{"compound": "LaNiP", "space_group": "P63/mmc", "method": "DFT-r2SCAN", "ρ × λ (worst axis) [×10⁻¹⁶ Ω m²]": 71.6}
{"compound": "Ba2CaAu4Sn3", "space_group": "P-4m2", "method": "DFT-r2SCAN", "ρ × λ (worst axis) [×10⁻¹⁶ Ω m²]": 36.1}
{"compound": "La2YMg3Ir2Pt", "space_group": "Amm2", "method": "DFT-r2SCAN", "ρ × λ (worst axis) [×10⁻¹⁶ Ω m²]": 35.2}
{"compound": "Ca2Rh5Si4", "space_group": "Fmmm", "method": "DFT-r2SCAN", "ρ × λ (worst axis) [×10⁻¹⁶ Ω m²]": 36.1}
{"compound": "Y3Pt2ZnIn3", "space_group": "P-62m", "method": "DFT-r2SCAN", "ρ × λ (worst axis) [×10⁻¹⁶ Ω m²]": 33.8}
{"compound": "CaLa3Zn4", "space_group": "P4/mmm", "method": "DFT-r2SCAN", "ρ × λ (worst axis) [×10⁻¹⁶ Ω m²]": 20.4, "spin polarization of the current [%]": 1}
{"compound": "Bi2MgAlO6", "space_group": "P21/c", "method": "DFT-r2SCAN", "ρ × λ (worst axis) [×10⁻¹⁶ Ω m²]": 66.9, "spin polarization of the current [%]": -3}
{"compound": "Nd2CdGe2", "space_group": "P4/mbm", "method": "DFT-r2SCAN", "ρ × λ (worst axis) [×10⁻¹⁶ Ω m²]": 41.9}
{"compound": "LaMn4Se8", "space_group": "R-3m", "method": "r²SCAN+rVV10", "ρ × λ (worst axis) [×10⁻¹⁶ Ω m²]": 53.5, "spin polarization of the current [%]": 100}
{"compound": "Fe6CoGe", "space_group": "R-3m", "method": "DFT-r2SCAN", "ρ × λ (worst axis) [×10⁻¹⁶ Ω m²]": 12.7, "spin polarization of the current [%]": 82}
{"compound": "AgSe3", "space_group": "I4/mmm", "method": "DFT-r2SCAN", "ρ × λ (worst axis) [×10⁻¹⁶ Ω m²]": 8.99}
{"compound": "Ni2PtAl3", "space_group": "P4/mmm", "method": "DFT-r2SCAN", "ρ × λ (worst axis) [×10⁻¹⁶ Ω m²]": 10.5}
{"compound": "HfZrCu6", "space_group": "R-3", "method": "DFT-r2SCAN", "ρ × λ (worst axis) [×10⁻¹⁶ Ω m²]": 14.5}
{"compound": "Zr8Pd3Au", "space_group": "P4/mmm", "method": "DFT-r2SCAN", "ρ × λ (worst axis) [×10⁻¹⁶ Ω m²]": 30.5}
{"compound": "TaHS", "space_group": "P-3m1", "method": "r²SCAN+rVV10", "ρ × λ (worst axis) [×10⁻¹⁶ Ω m²]": 409}
{"compound": "LaGaAl", "space_group": "C2/m", "method": "DFT-r2SCAN", "ρ × λ (worst axis) [×10⁻¹⁶ Ω m²]": 36.1}
{"compound": "HfPdSi", "space_group": "Pnma", "method": "DFT-r2SCAN", "ρ × λ (worst axis) [×10⁻¹⁶ Ω m²]": 237}
{"compound": "Sc8FeAl2", "space_group": "C2/m", "method": "DFT-r2SCAN", "ρ × λ (worst axis) [×10⁻¹⁶ Ω m²]": 50.6, "spin polarization of the current [%]": 40}
{"compound": "ScZr2TiCo2", "space_group": "Ibam", "method": "DFT-r2SCAN", "ρ × λ (worst axis) [×10⁻¹⁶ Ω m²]": 15.9}
{"compound": "Fe2NiPt4Cu", "space_group": "P4mm", "method": "DFT-r2SCAN", "ρ × λ (worst axis) [×10⁻¹⁶ Ω m²]": 18.5, "spin polarization of the current [%]": 49}
{"compound": "Mn2Cu3Ge", "space_group": "P63/mmc", "method": "DFT-r2SCAN", "ρ × λ (worst axis) [×10⁻¹⁶ Ω m²]": 22.5}
{"compound": "Ca3Pt9B2As", "space_group": "P-3m1", "method": "DFT-r2SCAN", "ρ × λ (worst axis) [×10⁻¹⁶ Ω m²]": 25.4}
{"compound": "Ca5Ag", "space_group": "Pnma", "method": "DFT-r2SCAN", "ρ × λ (worst axis) [×10⁻¹⁶ Ω m²]": 25.4}
{"compound": "HgV2Te4", "space_group": "C2/m", "method": "r²SCAN+rVV10", "ρ × λ (worst axis) [×10⁻¹⁶ Ω m²]": 112}